Computed values

| formula | system | theory | remark | result |
|---|---|---|---|---|
| uncovered (110) face of tantalum | Si atom (bonded to N and 3 C; one of 2 alike) of intact adsorbed SiMe3(NHSiMe3), coverage 0.81 per nm² | r2SCAN ΔSCF on r2SCAN+rVV10 geometries | its lab check passed, but had no case like this | Si 2p3/2 core-level binding energy (CLBE, Fermi-level reference, aligned to one measured peak) 101.42 eV |
| SiO<sub>2</sub>(101) (α-cristobalite, OSiMe3: 2.4 nm⁻², OH: 2.4 nm⁻²) | Si atom (bonded to 2 H, and to O of the surface) of intact adsorbed SiH2, coverage 0.61 per nm² | HSE06 ΔSCF on r2SCAN+rVV10 geometries | its lab check passed, but had no case like this; one of several forms of this termination; at best metastable, as a reacted form is lower | binding energy E<sub>b</sub> of the silicon 2p3/2 level with respect to the vacuum level of the surface without adsorbates (calibrated to one measured line) 105.12 eV; Si 2p3/2 binding energy shift relative to the substrate peak -2.75 eV |
| clean Si(100)-p(2×2) surface with asymmetric dimers | surface Si atom (bonded to 3 Si, and to N of the adsorbate; 0.3 Å below the adsorbate-free surface's top heavy atom) beside intact adsorbed SiH2(NHtBu)2, coverage 0.42 per nm² | r2SCAN ΔSCF on r2SCAN+rVV10 geometries | its lab check passed, but had no case like this; at best metastable, as a reacted form is lower | binding energy E<sub>b</sub> of the silicon 2p3/2 level with respect to the vacuum level of the surface without adsorbates (calibrated to one measured line) 105.00 eV; Si 2p3/2 binding energy shift relative to the substrate peak 0.75 eV; initial-state contribution to the substrate-referenced silicon 2p3/2 binding-energy shift 0.66 eV; Si 2p3/2 XPS shift due to final-state effects, measured from the substrate's own peak 0.09 eV |
| bare 4H-SiC(11-20) | surface Si atom (bonded to H and 3 C; level with the adsorbate-free surface's top heavy atom) beside reacted SiH4 (split into SiH3 (on C) and H (on Si)), coverage 0.93 per nm² | PBEsol ΔSCF on r2SCAN+rVV10 geometries | its lab check passed, but had no case like this; other products may be lower | binding energy E<sub>b</sub> of the silicon 2p3/2 level with respect to the vacuum level of the surface without adsorbates (calibrated to one measured line) 105.40 eV; Si 2p3/2 binding energy shift relative to the substrate peak -0.17 eV |